First-principles data

According to WC, CuAu-ordered Ga2SbAs [P-4m2] has a formation energy referenced to the F-43m phases of GaSb and GaAs of 27.94 meV atom⁻¹.

According to DFT (r2SCAN), Ga4Sb3As [No. 215] (remark: doubtful: it includes the strain energy of another functional's geometry) has a formation energy referenced to the F-43m phases of GaSb and GaAs of 25.45 meV atom⁻¹.